DFT results

| Compound | Space group | Case | Method | Remark | Result | experiment |
|---|---|---|---|---|---|---|
| WRh₄Al₃ | I4/mmm | - | PET-OMat-S (machine-learned potential) | doubtful: the cell is unstable against strain in DFT | elastic constant C11 320.4 GPa; elastic constant C12 119.4 GPa; elastic constant C13 160.5 GPa; elastic constant C33 316.7 GPa; elastic constant C44 82.38 GPa | - |
| HfRu3N4 | C2/m | - | PET-MAD-S 1.6 (machine-learned potential) | without LO-TO splitting | top optical phonon 627 cm-1 | - |
| 36H-SiC | P3m1 | -2.25% biaxial strain in the (0001) plane, other dimensions held | hybrid DFT (HSE06) | - | theoretical smallest direct gap 3.927 eV; energy relative to the unstrained cell 21.97 meV/atom; mean in-plane stress, positive in tension -15.96 GPa | unstrained SiC (cubic, F-43m): smallest direct gap = 6.0 eV (300 K) |
| MgNbOsAl | F-43m | - | DFT (r2SCAN) | - | shear modulus (Hill average) 85.49 GPa; Young's modulus (Hill average) 222.1 GPa; elastic constant C11 247.5 GPa; elastic constant C12 152.2 GPa; elastic constant C44 126.4 GPa | - |
| hcp Ni | P63/mmc | +1.5% uniaxial strain along [0001] | r2SCAN-L | - | net moment 0.65 μB/atom | unstrained Ni (Fm-3m): saturation moment per atom = 0.606 μB (extrapolated to 0 K) |
| Cu₂Mo₂O₇ | P-1 | - | PBE0-1/3 | - | volume 13.1 Å³/atom | - |
| HoTeH | P-6m2 | - | PET-OMat-S (machine-learned potential) | not the ground state | bulk modulus 70 GPa | - |
| GeSnO₃ | Pm-3m | - | TM | - | volume 13.1 Å³/atom | - |
| Ba₂CaMgCd₂Sb₂As₂ | Cm | - | DFT (r2SCAN) | - | mean electron mass 0.42 m_e | - |
| Zr2Au4Cd3 | P-3m1 | - | hybrid DFT (HSE06) | - | density of states within about 0.2 eV of the Fermi level 0.341 states/eV per atom | - |
| MnNi₂Al₃ | P4/mmm | - | DFT-PBEsol | not the ground state | lowest optical phonon at the zone centre (negative if imaginary) 145.6 cm⁻¹ | - |
| Pb₂CaB₆O₁₂ | R-3 | - | hybrid DFT (HSE06) | - | theoretical smallest direct gap 6.088 eV; median energy of the optical transitions 10.78 eV | - |
| V₂CoPd₉ | P4/mmm | - | DFT-PBEsol | - | net moment 0.34 μB/atom | - |
| La3O | P6322 | on the lattice of Y3O | r2SCAN+SOC | - | density of states within about 0.2 eV of the Fermi level 1.048 states/eV per atom | - |
| Mn₂FeGe₃ | Cmmm | - | DFT (r2SCAN) | - | bulk modulus 122 GPa | - |
| Sr₂BO₃Br | P321 | - | hybrid DFT (HSE06) | - | theoretical smallest direct gap 4.114 eV | - |